First-principles data

HSE06+D3(BJ) predicts that YHI2 (R3m) has a bulk modulus of 32 GPa.

DFT-r2SCAN predicts that the (11-20) face of La3N2S (P-3m1) (5.7 Å thin film) has a computed band gap of 0.0 eV.

PBEsol+D3 gives the cadmium strontium calcium oxide CdSrCa3O5 (Cm) (remark: doubtful: it includes the strain energy of another functional's geometry) an energy of mixing from CdSr4O5 and CdCa4O5 in the C2/m structure of 14.62 meV/atom.

DFT-PBEsol gives the point defect V_Ge (q = 0) (10-fold site) in nickel germanide Ni7Ge4 (P-6m2) (33 atoms/cell) a density of states within about 0.4 eV of the Fermi level of 0.642 states/eV per atom.

rVV10 predicts that the point defect Sn_Si in strontium rhodium cobalt silicide SrRhCoSi2 (I-4m2) (sublattice concentration 1/10) has a density of states within about 0.4 eV of the Fermi level of 0.465 states/eV per atom.

rev-vdW-DF2 gives the point defect Cu_Rh (site 1 of 2) in Nb-Rh compound NbRh (Pmma) (sublattice concentration 1/12) a density of states within about 0.4 eV of the Fermi level of 0.877 states/eV per atom.

HISS predicts that the point defect Zr_Rh (q = 0) in zirconium rhodium copper silicide ZrRhCuSi2 (I-4m2) (25 atoms/cell) has a density of states within about 0.4 eV of the Fermi level of 0.328 states/eV per atom.

TM gives the point defect V_P (q = 0) (8-fold site) in cobalt phosphide Co7P4 (P-6m2) (33 atoms/cell) a density of states within about 0.4 eV of the Fermi level of 0.686 states/eV per atom, a spin polarisation near the Fermi level of -37.51 %, a net spin moment of the cell of 11.03 μB and a largest spin moment on one atom of 1.768 μB.

DFT-PBEsol gives K2RuBr6 (C2/m) a volume of 29 Å³ per atom.

DFT-r2SCAN gives the point defect Al_Zn (site 1 of 3) in ordered Cd0.5Zn0.5Te (P1) (sublattice concentration 1/6) (remark: doubtful) a substitution energy of 1.2 eV.

DFT-PBEsol predicts that the rubidium copper zinc sulfide RbCuZnS2 (Cmme) has a computed band gap of 2.0 eV.

r²SCAN+SOC predicts that the (110) face of W-Ag compound W5Ag2 (C2/m) (8.7 Å thin film) has a work function of 4.6 eV.

vdW-DF-C09 predicts that the (11-20) face of ordered Cd0.8Zn0.2O (R3m) (3.5 Å thin film) has an ionization potential of 5.1 eV.

MACE-MPA-0 (machine-learned potential) gives the Fe-Ni compound Fe2Ni3 (C2/m) a shear modulus (Hill average) of 83.36 GPa, a Young's modulus (Hill average) of 217.7 GPa, a Poisson's ratio (Hill average) of 0.306, a longitudinal speed of sound in a polycrystal of 5.958 km/s, a transverse speed of sound in a polycrystal of 3.151 km/s and an elastic Debye temperature of 466.2 K.

DFT-PBEsol gives the point defect Nb_Cr in cobaltous chromate (C2/c) (sublattice concentration 1/6) (remark: doubtful: the cell isn't fully relaxed) a density of states within about 0.4 eV of the Fermi level of 0.470 states/eV per atom, a spin polarisation near the Fermi level of 18.01 %, a net spin moment of the cell of 2.843 μB and a largest spin moment on one atom of 0.537 μB.

DFT-PBEsol gives the (001) surface of ScPtIn2 (Cmcm) (7.6 Å film) a density of states within about 0.2 eV of the Fermi level of 0.677 states/eV per atom.

DFT-HSE06 gives the hafnium chromium nitride Hf4CrN5 (R-3m) a largest spin moment on one atom of 2.417 μB.

DFT-HSE06 predicts that the (101) surface of MoSi2-type Ti2Pd (I4/mmm) (14.7 Å film) (remark: doubtful: it includes the strain energy of another functional's geometry) has a surface energy of 2.2 J/m².

DFT-r2SCAN gives the scandium manganese sulfide ScMnS2 (P4/mmm) a density of states within about 0.4 eV of the Fermi level of 0.379 states/eV per atom, a spin polarisation near the Fermi level of -48.68 %, a shear modulus (Hill average) of 48.47 GPa, a Young's modulus (Hill average) of 124.1 GPa, a largest spin moment on one atom of 4.283 μB and an energy of mixing from ScS and MnS in the Fm-3m structure of -8.759 meV/atom.

DFT-PBEsol gives the (100) face of SrRu2SiP (I4mm) (6.2 Å thin film) a surface energy of 1.9 J/m².

DFT-PBEsol predicts that BaSrPtZn (R3m) has a volume of 34 Å³ per atom.

DFT-r2SCAN predicts that Bi substituting for Te (next to 3 Ir) in RhIr2Te6 (C2/m) (2.78% Bi) has a density of states within about 0.4 eV of the Fermi level of 0.277 states/eV per atom.

DFT-HSE06 gives the (110) face of yttrium palladium telluride Y5PdTe4 (I4/m) (13.4 Å thin film) a work function of 3.3 eV.

DFT-r2SCAN gives Ir4CoAl5 (P4/mmm) a volume of 13 Å³ per atom.